Relaxed structures from a DFT study of Os at the coincidence interface of Cu(111) with β-Si3N4(0001)

They can include metastable forms and reference structures, such as a clean host or a free molecule. Learned potentials proposed many of the starting structures, and made any amorphous part.

A slab (Cu59N32OsSi24), relaxed in r2SCAN with the first 23 atoms held:
116
Lattice="7.5849 0 0 -3.7924 6.5687 0 0 0 37.65" pbc="T T F"
N 2.398 0.211 15.464
N 6.218 1.977 15.464
Si 0.215 2.674 15.516
N 0.006 4.386 15.549
N 2.779 4.402 15.464
Si -1.581 5.061 15.516
Si 1.384 5.423 15.516
Si 2.376 1.151 16.909
Si 5.415 1.488 16.909
N 1.024 2.183 16.947
N 3.798 2.197 16.91
Si 3.604 3.951 16.909
N -2.411 4.607 16.947
N 1.406 6.37 16.947
Cu 0.073 2.856 18.585
Cu -1.353 5.094 18.585
Cu 1.298 5.21 18.585
Cu 3.698 0.677 18.944
Cu 5.165 2.87 18.944
Cu 2.532 3.043 18.944
Cu 1.276 0.68 18.962
Cu 6.373 0.77 18.962
Cu 3.747 5.14 18.962
N 0.005 4.388 6.496
N 2.365 0.262 6.711
N 6.191 1.926 6.712
N 2.837 4.407 6.711
Si -0.026 2.712 6.966
Si 1.473 5.199 6.966
Si -1.431 5.253 6.966
Si 2.403 1.185 8.115
Si 5.372 1.496 8.115
Si 3.618 3.912 8.115
N 3.798 2.198 8.155
N 1.03 2.271 8.218
N -2.34 4.558 8.217
N 1.326 6.334 8.218
N 2.349 0.249 9.64
N 6.21 1.918 9.64
N 0.005 4.388 9.644
N 2.835 4.427 9.64
Si 0.183 2.66 9.695
Si -1.579 5.097 9.694
Si 1.412 5.405 9.694
Si 2.411 1.171 11.1
Si 5.38 1.51 11.1
N 1.013 2.194 11.131
N 3.798 2.198 11.11
Si 3.603 3.911 11.1
N -2.398 4.612 11.131
N 1.401 6.356 11.131
N 2.387 0.226 12.563
N 6.21 1.96 12.563
Si 0.203 2.673 12.588
N 0.006 4.387 12.589
N 2.797 4.405 12.563
Si -1.577 5.073 12.588
Si 1.392 5.415 12.588
Si 2.409 1.169 14.017
Si 5.383 1.508 14.017
N 1.01 2.185 14.037
N 3.798 2.197 14.043
Si 3.603 3.913 14.017
N -2.403 4.617 14.037
N 1.41 6.357 14.038
Cu 0.002 4.386 20.65
Cu -1.218 2.213 20.94
Cu 1.262 2.211 20.926
Cu -2.519 4.383 20.926
Cu 2.491 4.416 20.941
Cu -1.269 6.525 20.94
Cu 1.255 6.567 20.929
Cu 0.002 0.008 20.984
Cu 3.796 2.197 20.957
Cu -0.005 1.478 23.008
Cu 2.517 1.46 22.982
Cu 5.062 1.473 22.992
Cu -1.257 3.67 22.951
Cu 1.238 3.671 22.956
Cu 3.776 3.67 22.99
Cu -2.534 5.841 23.01
Cu -0.006 5.83 22.963
Cu 2.514 5.851 23.009
Cu 3.784 0.736 25.034
Cu -0.015 2.942 25.05
Cu 2.505 2.933 25.034
Cu 5.043 2.941 25.036
Cu 1.242 0.743 25.057
Cu 6.309 0.741 25.07
Cu -1.275 5.114 25.05
Cu 1.244 5.122 25.054
Cu 3.78 5.127 25.072
Cu 2.508 0.008 27.095
Cu 5.039 0.011 27.121
Cu 1.237 2.207 27.103
Cu 3.777 2.205 27.088
Cu 6.303 2.207 27.103
Cu -0.015 4.395 27.131
Cu 2.506 4.398 27.111
Cu 5.039 4.394 27.113
Cu 7.56 0.012 27.151
Cu -0.044 1.514 29.203
Os 2.492 1.466 29.207
Cu 5.07 1.47 29.154
Cu -1.271 3.674 29.179
Cu 1.222 3.685 29.205
Cu 3.778 3.696 29.156
Cu -2.529 5.817 29.204
Cu -0.017 5.824 29.2
Cu 2.479 5.838 29.2
Cu 5.021 2.927 31.136
Cu 1.218 0.728 31.211
Cu 6.303 0.731 31.171
Cu 3.804 0.774 31.203
Cu 2.55 2.942 31.207
Cu 3.757 5.135 31.17

A slab (Cu59N32OsSi24), relaxed in r2SCAN with the first 23 atoms held:
116
Lattice="7.5849 0 0 -3.7924 6.5687 0 0 0 37.65" pbc="T T F"
N 2.398 0.211 15.464
N 6.218 1.977 15.464
Si 0.215 2.674 15.516
N 0.006 4.386 15.549
N 2.779 4.402 15.464
Si -1.581 5.061 15.516
Si 1.384 5.423 15.516
Si 2.376 1.151 16.909
Si 5.415 1.488 16.909
N 1.024 2.183 16.947
N 3.798 2.197 16.91
Si 3.604 3.951 16.909
N -2.411 4.607 16.947
N 1.406 6.37 16.947
Cu 0.073 2.856 18.585
Cu -1.353 5.094 18.585
Cu 1.298 5.21 18.585
Cu 3.698 0.677 18.944
Cu 5.165 2.87 18.944
Cu 2.532 3.043 18.944
Cu 1.276 0.68 18.962
Cu 6.373 0.77 18.962
Cu 3.747 5.14 18.962
N 0.006 4.386 6.497
N 2.366 0.26 6.712
N 6.191 1.924 6.712
N 2.837 4.405 6.712
Si -0.025 2.709 6.967
Si 1.473 5.197 6.967
Si -1.431 5.251 6.966
Si 2.403 1.183 8.116
Si 5.373 1.495 8.116
Si 3.619 3.911 8.116
N 3.798 2.196 8.156
N 1.031 2.269 8.218
N -2.34 4.557 8.218
N 1.327 6.332 8.218
N 2.35 0.248 9.64
N 6.21 1.916 9.641
N 0.006 4.386 9.645
N 2.835 4.425 9.641
Si 0.184 2.659 9.695
Si -1.579 5.095 9.695
Si 1.412 5.404 9.695
Si 2.412 1.17 11.1
Si 5.38 1.509 11.101
N 1.013 2.193 11.132
N 3.798 2.196 11.111
Si 3.603 3.91 11.101
N -2.398 4.61 11.132
N 1.402 6.355 11.132
N 2.387 0.225 12.563
N 6.211 1.96 12.563
Si 0.203 2.672 12.588
N 0.006 4.386 12.589
N 2.797 4.404 12.563
Si -1.577 5.072 12.588
Si 1.392 5.414 12.588
Si 2.409 1.169 14.017
Si 5.383 1.508 14.017
N 1.01 2.185 14.037
N 3.798 2.196 14.043
Si 3.603 3.913 14.017
N -2.403 4.617 14.038
N 1.41 6.357 14.038
Cu 0 4.385 20.654
Cu -1.22 2.212 20.944
Cu 1.259 2.209 20.924
Cu -2.517 4.381 20.929
Cu 2.491 4.412 20.94
Cu -1.269 6.524 20.937
Cu 1.254 6.565 20.928
Cu 0.003 0.006 20.981
Cu 3.794 2.194 20.957
Cu -0.004 1.473 23.009
Cu 2.513 1.456 22.981
Cu 5.058 1.469 22.991
Cu -1.258 3.667 22.962
Cu 1.236 3.666 22.956
Cu 3.777 3.664 22.989
Cu -2.533 5.842 23.008
Cu -0.009 5.829 22.96
Cu 2.515 5.847 23.001
Cu 3.78 0.734 25.036
Cu 2.506 2.925 25.036
Cu 5.043 2.933 25.041
Cu 1.244 5.117 25.046
Cu 1.24 0.737 25.068
Cu 6.307 0.735 25.062
Cu -0.012 2.933 25.052
Cu -1.275 5.115 25.05
Cu 3.782 5.12 25.059
Cu 2.508 0.007 27.102
Cu 5.033 0.007 27.11
Cu 7.558 0.004 27.148
Cu 1.242 2.199 27.111
Cu 3.776 2.198 27.093
Cu 6.306 2.209 27.103
Cu -0.022 4.386 27.122
Cu 2.507 4.387 27.101
Cu 5.049 4.388 27.11
Cu 2.496 1.46 29.134
Cu 5.051 1.485 29.142
Cu 3.792 3.659 29.14
Cu -0.016 1.514 29.192
Cu -1.268 3.667 29.197
Cu 1.218 3.654 29.187
Cu -2.506 5.83 29.186
Cu -0.039 5.827 29.185
Os 2.479 5.831 29.279
Cu 1.27 0.75 31.142
Cu 3.782 0.788 31.133
Cu 2.555 2.908 31.13
Cu 6.309 0.765 31.223
Cu 5.016 2.915 31.154
Cu 3.808 5.106 31.218

A slab (Cu59N32OsSi24), relaxed in r2SCAN with the first 23 atoms held:
116
Lattice="7.5849 0 0 -3.7924 6.5687 0 0 0 37.65" pbc="T T F"
N 2.398 0.211 15.464
N 6.218 1.977 15.464
Si 0.215 2.674 15.516
N 0.006 4.386 15.549
N 2.779 4.402 15.464
Si -1.581 5.061 15.516
Si 1.384 5.423 15.516
Si 2.376 1.151 16.909
Si 5.415 1.488 16.909
N 1.024 2.183 16.947
N 3.798 2.197 16.91
Si 3.604 3.951 16.909
N -2.411 4.607 16.947
N 1.406 6.37 16.947
Cu 0.073 2.856 18.585
Cu -1.353 5.094 18.585
Cu 1.298 5.21 18.585
Cu 3.698 0.677 18.944
Cu 5.165 2.87 18.944
Cu 2.532 3.043 18.944
Cu 1.276 0.68 18.962
Cu 6.373 0.77 18.962
Cu 3.747 5.14 18.962
N 0.006 4.386 6.497
N 2.367 0.259 6.712
N 6.192 1.924 6.712
N 2.837 4.404 6.712
Si -0.025 2.709 6.967
Si 1.474 5.197 6.967
Si -1.43 5.251 6.967
Si 2.404 1.183 8.116
Si 5.373 1.494 8.116
Si 3.619 3.91 8.116
N 3.799 2.196 8.156
N 1.031 2.268 8.218
N -2.34 4.557 8.218
N 1.327 6.332 8.218
N 2.35 0.248 9.64
N 6.21 1.916 9.64
N 0.006 4.386 9.644
N 2.835 4.425 9.64
Si 0.184 2.659 9.695
Si -1.579 5.095 9.695
Si 1.413 5.404 9.695
Si 2.412 1.17 11.101
Si 5.381 1.508 11.101
N 1.013 2.192 11.132
N 3.799 2.196 11.111
Si 3.603 3.91 11.101
N -2.397 4.61 11.132
N 1.402 6.355 11.132
N 2.387 0.226 12.563
N 6.211 1.959 12.563
Si 0.203 2.672 12.588
N 0.006 4.386 12.589
N 2.797 4.404 12.563
Si -1.577 5.072 12.588
Si 1.392 5.414 12.588
Si 2.41 1.169 14.017
Si 5.383 1.507 14.017
N 1.011 2.185 14.038
N 3.799 2.196 14.043
Si 3.603 3.913 14.017
N -2.402 4.617 14.038
N 1.41 6.357 14.038
Cu 0.008 4.387 20.654
Cu -1.21 2.215 20.941
Cu 1.271 2.207 20.926
Cu -2.506 4.381 20.925
Cu 2.501 4.416 20.941
Cu -1.262 6.526 20.938
Cu 1.262 6.566 20.928
Cu 0.006 0.01 20.981
Cu 3.8 2.196 20.957
Cu 0.009 1.473 23.008
Cu 2.53 1.455 22.986
Cu 5.073 1.469 22.991
Cu -1.243 3.668 22.959
Cu 1.253 3.666 22.951
Cu 3.793 3.666 22.988
Cu -2.52 5.841 23
Cu 0.006 5.828 22.958
Cu 2.528 5.849 23.007
Cu 3.8 0.733 25.04
Cu 0.007 2.933 25.044
Cu 2.529 2.926 25.028
Cu 5.064 2.936 25.039
Cu -1.26 5.115 25.043
Cu 1.264 5.119 25.043
Cu 1.265 0.741 25.064
Cu 6.327 0.736 25.07
Cu 3.8 5.12 25.064
Cu 0.011 0.004 27.137
Cu 2.537 0.003 27.106
Cu 5.062 0.01 27.118
Cu -1.26 2.199 27.106
Cu 1.272 2.199 27.111
Cu 3.805 2.193 27.093
Cu -2.515 4.388 27.115
Cu -0.005 4.395 27.102
Cu 2.534 4.388 27.102
Cu 2.541 1.425 29.149
Cu 3.838 3.676 29.148
Cu -0.009 1.476 29.189
Cu 5.075 1.464 29.155
Cu -1.235 3.664 29.213
Os 1.274 3.657 29.213
Cu -2.484 5.827 29.203
Cu 0.012 5.826 29.215
Cu 2.524 5.857 29.191
Cu 1.251 0.753 31.148
Cu 3.783 5.131 31.149
Cu 6.32 0.743 31.166
Cu 3.813 0.775 31.158
Cu 2.6 2.894 31.159
Cu 5.042 2.902 31.157

A slab (Cu60N32OsSi24, net moment 2 μB), relaxed in r2SCAN with the first 23 atoms held:
117
Lattice="7.5849 0 0 -3.7924 6.5687 0 0 0 37.65" pbc="T T F"
N 2.398 0.211 15.464
N 6.218 1.977 15.464
Si 0.215 2.674 15.516
N 0.006 4.386 15.549
N 2.779 4.402 15.464
Si -1.581 5.061 15.516
Si 1.384 5.423 15.516
Si 2.376 1.151 16.909
Si 5.415 1.488 16.909
N 1.024 2.183 16.947
N 3.798 2.197 16.91
Si 3.604 3.951 16.909
N -2.411 4.607 16.947
N 1.406 6.37 16.947
Cu 0.073 2.856 18.585
Cu -1.353 5.094 18.585
Cu 1.298 5.21 18.585
Cu 3.698 0.677 18.944
Cu 5.165 2.87 18.944
Cu 2.532 3.043 18.944
Cu 1.276 0.68 18.962
Cu 6.373 0.77 18.962
Cu 3.747 5.14 18.962
Os -3.429 6.556 6.237
N -0.01 4.227 6.477
N 6.333 1.545 6.731
Si 0.19 2.407 6.737
Si -1.619 5.039 6.707
N 2.285 0.173 6.83
N 2.915 4.793 6.792
Si 1.315 5.14 7.04
N 3.819 2.228 8.047
Si 5.37 1.436 8.119
Si 3.648 3.955 8.142
Si 2.434 1.206 8.184
N 1.105 2.332 8.235
N -2.3 4.481 8.233
N 1.147 6.309 8.259
N 6.221 1.873 9.613
N 2.83 4.449 9.637
N 2.361 0.24 9.654
Si 0.191 2.653 9.667
N 0.002 4.363 9.693
Si -1.567 5.077 9.669
Si 1.374 5.393 9.729
Si 2.405 1.169 11.11
Si 5.383 1.506 11.093
N 1.005 2.182 11.126
N 3.798 2.2 11.077
Si 3.608 3.92 11.1
N -2.396 4.618 11.125
N 1.396 6.356 11.148
N 2.393 0.226 12.568
N 6.206 1.964 12.556
Si 0.203 2.671 12.582
N 0.006 4.385 12.599
N 2.797 4.402 12.562
Si -1.577 5.072 12.584
Si 1.39 5.412 12.599
Si 2.408 1.17 14.019
Si 5.383 1.51 14.015
N 1.007 2.183 14.036
N 3.798 2.197 14.037
Si 3.604 3.914 14.017
N -2.403 4.618 14.036
N 1.414 6.359 14.042
Cu 0.005 4.387 20.654
Cu -1.215 2.215 20.94
Cu 1.266 2.21 20.926
Cu -2.511 4.383 20.927
Cu 2.495 4.416 20.94
Cu -1.266 6.528 20.94
Cu 1.258 6.567 20.928
Cu 0.004 0.008 20.982
Cu 3.797 2.197 20.958
Cu 0.002 1.477 23.006
Cu 2.522 1.46 22.988
Cu 5.067 1.471 22.989
Cu -1.251 3.67 22.96
Cu 1.245 3.67 22.956
Cu 3.783 3.669 22.988
Cu -2.527 5.843 23.007
Cu -0.002 5.832 22.96
Cu 2.52 5.85 23.005
Cu 3.792 0.737 25.037
Cu -0.002 2.937 25.05
Cu 2.516 2.931 25.035
Cu 5.053 2.938 25.037
Cu 1.253 5.121 25.049
Cu 1.254 0.742 25.062
Cu 6.319 0.737 25.062
Cu -1.265 5.117 25.051
Cu 3.79 5.125 25.061
Cu 2.519 0.012 27.103
Cu 5.047 0.011 27.111
Cu 7.575 0.014 27.142
Cu -1.272 2.206 27.1
Cu 1.253 2.207 27.111
Cu 3.782 2.203 27.096
Cu -2.535 4.395 27.112
Cu -0.01 4.392 27.125
Cu 2.517 4.394 27.1
Cu 2.497 1.465 29.137
Cu 5.06 1.467 29.137
Cu 3.777 3.685 29.137
Cu -0.016 1.513 29.185
Cu -1.263 3.674 29.186
Cu 1.235 3.676 29.188
Cu -2.511 5.839 29.184
Cu -0.015 5.836 29.186
Cu 2.483 5.835 29.187
Cu 1.248 0.746 31.134
Cu 6.308 0.743 31.136
Cu 3.779 0.787 31.123
Cu 2.554 2.913 31.124
Cu 5.005 2.913 31.123
Cu 3.782 5.127 31.135

A slab (Cu59N32OsSi24, net moment 1.6 μB), relaxed in r2SCAN with the first 23 atoms held:
116
Lattice="7.5849 0 0 -3.7924 6.5687 0 0 0 37.65" pbc="T T F"
N 2.398 0.211 15.464
N 6.218 1.977 15.464
Si 0.215 2.674 15.516
N 0.006 4.386 15.549
N 2.779 4.402 15.464
Si -1.581 5.061 15.516
Si 1.384 5.423 15.516
Si 2.376 1.151 16.909
Si 5.415 1.488 16.909
N 1.024 2.183 16.947
N 3.798 2.197 16.91
Si 3.604 3.951 16.909
N -2.411 4.607 16.947
N 1.406 6.37 16.947
Cu 0.073 2.856 18.585
Cu -1.353 5.094 18.585
Cu 1.298 5.21 18.585
Cu 3.698 0.677 18.944
Cu 5.165 2.87 18.944
Cu 2.532 3.043 18.944
Cu 1.276 0.68 18.962
Cu 6.373 0.77 18.962
Cu 3.747 5.14 18.962
N 0.006 4.385 6.496
N 2.367 0.259 6.712
N 6.192 1.923 6.712
N 2.837 4.404 6.713
Si -0.025 2.708 6.966
Si -1.431 5.25 6.966
Si 1.473 5.196 6.967
Si 2.404 1.182 8.116
Si 5.373 1.494 8.116
Si 3.619 3.91 8.116
N 3.799 2.195 8.157
N 1.031 2.268 8.218
N -2.34 4.556 8.218
N 1.327 6.331 8.218
N 2.35 0.247 9.641
N 6.211 1.915 9.641
N 0.006 4.385 9.645
N 2.835 4.424 9.641
Si 0.185 2.658 9.695
Si -1.579 5.094 9.695
Si 1.413 5.403 9.695
Si 2.412 1.169 11.101
Si 5.381 1.508 11.101
N 1.013 2.192 11.132
N 3.799 2.196 11.111
Si 3.603 3.91 11.101
N -2.397 4.609 11.132
N 1.402 6.354 11.132
N 2.387 0.225 12.563
N 6.211 1.959 12.563
Si 0.203 2.671 12.588
N 0.006 4.385 12.589
N 2.797 4.404 12.563
Si -1.577 5.072 12.588
Si 1.392 5.413 12.588
Si 2.41 1.169 14.017
Si 5.383 1.507 14.017
N 1.011 2.184 14.038
N 3.798 2.196 14.043
Si 3.603 3.913 14.017
N -2.403 4.616 14.038
N 1.41 6.357 14.038
Cu 0.005 4.389 20.652
Cu -1.214 2.216 20.941
Cu 1.267 2.21 20.926
Cu -2.509 4.385 20.926
Cu 2.495 4.417 20.939
Cu -1.265 6.528 20.941
Cu 1.26 6.568 20.929
Cu 0.004 0.009 20.982
Cu 3.796 2.198 20.958
Cu 0.004 1.478 23.007
Cu 2.523 1.459 22.986
Cu 5.068 1.473 22.989
Cu -1.248 3.671 22.962
Cu 1.245 3.671 22.951
Cu 3.787 3.671 22.984
Cu -2.524 5.843 23.01
Cu 0 5.832 22.963
Cu 2.523 5.85 23.006
Cu 3.791 0.738 25.039
Cu 2.518 2.933 25.021
Cu 5.054 2.942 25.037
Cu 1.254 5.12 25.05
Cu 1.259 0.743 25.065
Cu 6.32 0.739 25.059
Cu 0 2.941 25.05
Cu -1.262 5.118 25.061
Cu 3.793 5.125 25.064
Cu -0.004 0.014 27.135
Cu 2.522 0.013 27.119
Cu 5.045 0.011 27.102
Cu -1.27 2.213 27.091
Cu 1.26 2.21 27.105
Cu 3.776 2.21 27.087
Cu -2.531 4.397 27.127
Cu -0.009 4.395 27.147
Cu 2.521 4.393 27.096
Cu 5.038 1.483 29.105
Cu 0.004 1.526 29.161
Cu 2.506 1.468 29.156
Cu -1.258 3.674 29.216
Cu 1.248 3.674 29.186
Cu 3.782 3.684 29.156
Cu -2.503 5.839 29.208
Cu -0.01 5.839 29.217
Cu 2.484 5.821 29.164
Os 6.296 0.759 31.13
Cu 2.556 2.919 31.146
Cu 1.247 0.772 31.174
Cu 3.766 0.787 31.175
Cu 5.005 2.936 31.171
Cu 3.763 5.127 31.175
